{"compound": "Ac", "space_group": "Fm-3m", "system": "(111) surface", "method": "r²SCAN", "work function [eV]": 2.99}
{"compound": "RbLiScHfO₃N", "space_group": "Pmma", "method": "r²SCAN+rVV10", "net moment [μB/atom]": 0.00}
{"compound": "ordered Cu₃Ga₀.₇₅Al₀.₂₅ (111)", "space_group": "Im-3m", "system": "slab: large", "method": "RPBE", "adsorption energy of H by RPBE [eV]": -0.05, "adsorption energy of CH3 by RPBE [eV]": 1.03, "adsorption energy of H less that of CH3 by RPBE [eV]": -1.08}
{"compound": "Y₃Pd₂ (201)", "space_group": "P4/mbm", "method": "r²SCAN", "surface energy [J/m2]": 1.11}